Calculated properties

Ga5PAs2Sb2(100) (Imm2, #44), t_film = 4.2 Å
functional: BLYP
remark: doubtful: it includes the strain energy of another functional's geometry
surface energy σ: 0.3 J m⁻²

Ta4VC5 (Immm), (010) surface, 6.6 Å film
functional: PET-OMat-S (machine-learned potential)
surface energy σ: 1.2 J m⁻²

sodium selenide (Na2Se3) (Cmc21, #36), (110) facet, t_film = 17.3 Å
functional: GGA-PBEsol
surface energy σ: 0.2 J m⁻²

Ru-Ni-Al compound RuNiAl2 (P4/mmm, #123), (110) facet, t_film = 8.4 Å
functional: MACE-MPA-0 (machine-learned potential)
surface energy σ: 1.9 J m⁻²

wurtzite AlAs(10-10), t_film = 6.9 Å
functional: GGA-PBEsol
surface energy σ: 0.7 J m⁻²

Mn-Fe-Ni compound MnFe2Ni3 (P2/m, #10), (001) facet, t_film = 18.2 Å
functional: GGA-PBEsol
surface energy σ: 2.5 J m⁻²

CaHF (F-43m), (110) surface, 11.5 Å film
functional: PBE+D3(BJ)
surface energy σ: 0.8 J m⁻²

indium gallium oxide (InGaO3) (R-3, #148), (0001) facet, t_film = 18.6 Å
functional: PBEsol+D3(BJ)
remark: doubtful: it includes the strain energy of another functional's geometry
surface energy σ: 1.6 J m⁻²

In(111) (Im-3m, #229), t_film = 9.7 Å
functional: GGA-PBE
remark: doubtful: it includes the strain energy of another functional's geometry
surface energy σ: 0.3 J m⁻²
measured: In (phase not stated): mean surface energy = 0.674 J/m² (high temperature, printed temperature unit doubtful)

BiSb3SeTe5 (Cm), (010) surface, 4.3 Å film
functional: PET-OMat-S (machine-learned potential)
surface energy σ: 0.1 J m⁻²

GeSiO4 (Cmmm), (100) surface, 12.3 Å film
functional: GGA-PBE
surface energy σ: 1.0 J m⁻²

lithium niobium bismuth oxide (Li2NbBiO6) (R-3, #148), (11-20) facet, t_film = 5.2 Å
functional: GGA-PBEsol
surface energy σ: 0.9 J m⁻²